Simulation summary

| Formula | Symmetry | Method | Remark | Computed band gap [eV] |
|---|---|---|---|---|
| Lu2Os2Si2C | C2/m | DFT (r2SCAN) | - | 0.00 |
| BaTiPoO6 | P-31c | hybrid DFT (HSE06) | - | 2.82 |
| Sr$_2$CuAuSb$_2$ | P$\bar{6}$m2 | r2SCAN+rVV10 | - | 0.00 |
| RhPt6Ga | Fmmm | DFT (r2SCAN) | - | 0.00 |
| Rb3ScBi2 | Ibam | hybrid DFT (HSE06) | - | 0.91 |
| C16H13ClO2 | P1 | r2SCAN+rVV10 | - | 2.84 |
| Sr2Zn2P3 | C2/m | GW (G0W0@r2SCAN) | - | 1.04 |
| Li$_2$PrIrH$_8$ | P$\bar{3}$m1 | hybrid DFT (HSE06) | 4f levels left out | 2.58 |
| Cs$_2$TbDyS$_4$ | P$\bar{3}$m1 | r2SCAN+rVV10 | 4f levels left out | 2.48 |
| SrLa3Co2Ti2O12 | C222 | r2SCAN+U | - | 0.00 |
| Cs$_2$Sr(SeO$_3$)$_2$ | R$\bar{3}$m | hybrid DFT (HSE06) | - | 5.74 |
| Pd$_4$AgTe | P2$_1$/m | DFT (r2SCAN) | - | 0.00 |